A (100)-oriented surface of SnAg2Au in I-4m2 (6.5 Å thin film) was studied in MS-PBEl, where its E_vac − E_F equals 4.19 eV.
Zr2TiN in Immm was studied in HISS, where its density of states within about 0.4 eV of the Fermi energy equals 0.390 states/eV per atom.
Within HSE06, a (100)-oriented surface of AgCa2 in I4/mmm (7.3 Å thin film) is found to have an E_vac − E_F of 2.94 eV.
Within SG4, the (110) surface of Zr6C3N2 in C2/m (4.7 Å film) is found to have a density of states within about 0.2 eV of the Fermi energy of 0.604 states/eV per atom.
Within sX-LDA, a nanosheet of PtSn2S6 in R-3 (2-layer stack) is found to have a calculated E_g of 2.38 eV.
Within r2SCAN, a (11-20)-oriented surface of BiGa4In in P6/mmm (4.7 Å thin film) (remark: doubtful) is found to have an E_vac − E_F of 4.38 eV.
CuAgMg in P4/nmm was studied in PBEsol, where its E_f equals -0.09 eV/atom.
Within optB88-vdW, a (110)-oriented surface of ZnAgAuPt in P4mm (6.1 Å thin film) is found to have an E_vac − E_F of 4.92 eV.
A (10-11)-oriented surface of PbCdO3 in R-3 (9.3 Å thin film) was studied in LDA, where its calculated E_g equals 0.40 eV.
The (100) surface of MgPd8 in I4/mmm (12.4 Å film) was studied in PBEsol, where its density of states within about 0.2 eV of the Fermi energy equals 1.411 states/eV per atom.
Nb2SC MAX phase in P63/mmc was studied in rSCAN, where its density of states within about 0.4 eV of the Fermi energy equals 0.430 states/eV per atom.
Ga substituting for Mg (site 2 of 2) in beta-MgMoO4 in C2/m (12.5% Ga) was studied in r2SCAN (remark: doubtful: differences from other cells or methods may come from unequal k-meshes, smearings or other settings), where its highest spin magnetic moment among all atomic sites equals 0.381 μB.
GaIrY in Pnma was studied in PBEsol, where its density of states within about 0.4 eV of the Fermi energy equals 0.580 states/eV per atom.
A neutral Cu vacancy in MgCu2SbS4 in I-42m (32-atom cell) was studied in PBEsol, where its density of states within about 0.4 eV of the Fermi energy equals 0.315 states/eV per atom.
Ga substituting for Cd in MgCdZnS3 in Cm (16.7% Ga) was studied in r2SCAN+D3(BJ)-ATM (remark: doubtful: the moment doesn't fit the electron count, so bands are partly filled on this k-mesh), where its calculated widest band gap in the vicinity of the Fermi level equals 2.118 eV and its calculated ε(lowest unoccupied) − ε(highest occupied) equals 0.000 eV.
The (100) surface of V3Mo3Al in P-1 (10.2 Å film) was studied in HSE06, where its density of states within about 0.2 eV of the Fermi energy equals 0.483 states/eV per atom.